Computed values

According to r²SCAN, an O atom (bonded to 3 Ga at 1.83 to 1.89 Å) in amorphous oxide with a metal composition of In:Ga:Zn = 2:3:1 (defect-free, quenched sample 8) (remark: such values missed their lab check; a learned potential made the glass) has a quadrupole coupling C_Q of ¹⁷O of 5.81 MHz and a field-gradient asymmetry η of 0.29.
At the r2SCAN+rVV10 level, HfO$_{2}$:La,Si (P21/c monoclinic), La on 12.5% and Si on 6.25% of cation sites, compensating vacancies on 3.12% of O sites (stress-free, one quasi-random Hf26La4Si2O62 cell) (remark: a more distorted form of the stress-free monoclinic phase is lower) shows a density of 9.127 g/cm³ and an effective polar phonon frequency of 324 cm-1.
At the HSE level, an interstitial platinum atom in wurtzite gallium mononitride (charge +1, spin 1/2, about C1 symmetry, nucleus: Ga with 4 N at 1.90 to 1.95 Å, 3.63 Å from the atom with the most spin) (remark: the isotropic part lacks core polarization) shows an isotropic ⁶⁹Ga hyperfine coupling a of -23.3 MHz and an axial ⁶⁹Ga hyperfine coupling b (A∥ = a + 2b) of 1.22 MHz.
According to B3LYP-D4/C-PCM with no outer waters, [Ce(C$_{6}$H$_{6}$O$_{7}$)(H$_{2}$O)$_{6}$]+ (solvent: water) (capped square antiprismatic, doublet, ligand bound by 1 alcohol OH and 2 carboxyl O, protonated at carboxyl O and coordinated alcohol O; ligand, in any protonation state: citrate) has a shortest bond length from Ce to the ligand's carboxyl O of 2.415 Å, a longest bond length from Ce to the ligand's carboxyl O of 2.438 Å, a bond length from Ce to the ligand's alcohol OH of 2.617 Å, a shortest bond length from Ce to water of 2.609 Å and a longest bond length from Ce to water of 2.671 Å.